{"compound": "3C-carborundum", "space_group": "F-43m, No. 216", "system": "Se_C defect, charge state +1, 1 unpaired electron, free-carrier scattering neglected", "method": "HSE06 (partly with r²SCAN force constants) + T-matrix and Boltzmann transport", "remark": "the same calculation in r2SCAN missed its lab check on dopants that give free carriers; the defect's scattering is probably a little low; leaves out scattering by the defect's spin or reorientation; may not be converged in the phonon mesh", "threshold defect concentration (lowering the lattice thermal conductivity at 300 K by 10%) [cm⁻³]": 2.2e+18, "threshold defect concentration (lowering the lattice thermal conductivity at 300 K by 50%) [cm⁻³]": 5.4e+19}